Calculated properties

Within r2SCAN+rVV10, Rb₃OBr (space group Pnma) is found to have a 4p orbital population per Rb atom (occupied states) of 6.0, a VBM-referenced center of mass of the occupied Rb 4p partial DOS of -11.20 eV, a 2p orbital population per O atom (occupied states) of 5.4, a VBM-referenced center of mass of the occupied O 2p partial DOS of -0.22 eV, a 4p orbital population per Br atom (occupied states) of 5.8 and a VBM-referenced center of mass of the occupied Br 4p partial DOS of -3.76 eV. Within r²SCAN, Sr₂Mg₄Sn₃Bi (space group P4̄m2) is found to have a density of states at the Fermi level of 0.10 per eV per atom. Within r²SCAN, Y3Rh2PtZn3 (space group P-62m) is found to have a L* value of 79, an a* of 1, a colour coordinate b* of 2 and a CIELAB chroma C* of 2. Within r2SCAN+U, Mn3CrO6 (space group R-3) is found to have an electron mass m* in the basal (ab) plane of 3.0 m0 and a c-axis electron effective mass of 2.5 m0.